Crystal & Space group & System & experiment & Functional & Remark & m_e* [mₑ] \\
\hline
Ag2SiSe3 & Cmc21 & - & - & WC & - & 0.10 \\
SnIn2S4 & Cmcm & - & - & DFT (r2SCAN) & - & 0.29 \\
In2CaGeO6 & R-3 & - & - & DFT (r2SCAN) & - & 0.33 \\
WO3 & P4/nmm & +4.5% shear strain between [100] and [001] & unstrained WO3 (P21/c): electron mass 0.9 m_e (298 K, approximate value) & DFT (r2SCAN) & doubtful & 0.27 \\
Ba2HgMoO6 & Fm-3m & - & - & vdW-DF3-opt1 & - & 2.90 \\
Al4GaInSe6 & Cm & +3.38% shear, axes [010] and [001] & - & r2SCAN+rVV10 & doubtful & 0.55 \\
K3SeO4F & P-43m & - & - & MS2 & - & 0.59 \\
Au2MgGeS4 & Pmn21 & - & - & DFT-PBEsol & - & 0.42 \\
Nb2MoO8 & Cmm2 & at 2.5 GPa & - & DFT-PBEsol & - & 1.19 \\
MnCsSb & P4/nmm & - & - & hybrid DFT (HSE06) & - & 0.43 \\
Bi3AgO6 & P2/m & in the unit cell of CuBi3O6 & - & MGGAC & doubtful & 1.25 \\
K2MgSiTeSe3 & Cm & in the unit cell of MgTl2SiTeSe3 & - & DFT-PBEsol & - & 0.46 \\
Pt2HfSe6 & C2/m & - & - & r2SCAN+D3(BJ) & - & 0.60 \\
α-cristobalite SiO2 & P41212 & +4.5% shear strain between [001] and [100] & SiO2 (amorphous): electron mass 0.5 m_e (film, tunnelling effective mass, thermally grown thin oxide, Fowler-Nordheim tunnelling) & TPSS & - & 0.57 \\
NbLaSr2O6 & C2/m & - & - & DFT-PBEsol & doubtful & 0.87 \\
Al2BiSbO8 & Immm & - & - & MS1 & - & 0.20 \\
Y2SeO6 & I-42m & under biaxial strain of -2% in the (110) plane & - & DFT (r2SCAN) & - & 0.73 \\
In2Sc2Al3N7 & I4/mmm & under biaxial strain of +0.75% in the (001) plane & - & DFT-PBEsol & - & 0.29 \\
Cu2BiLaO4 & P-3m1 & - & - & WC & - & 0.86 \\
C12H14Cl4N4O2Pt & P-1 & - & - & rVV10 & - & 2.82 \\
CsCl-type TlBr & - & - & electron mass 0.525 m_e (CsCl structure, polaron mass, R point) & hybrid DFT (HSE06) & - & 0.22 \\
C2P4O4Se3 & C2/c & - & - & r2SCAN+D3(BJ) & doubtful & 1.03 \\
CH3Br & Cmc21 & - & - & PBEsol+D3(BJ) & - & 0.78 \\
LaSH & P-6m2 & - & - & DFT (LDA) & - & 0.36 \\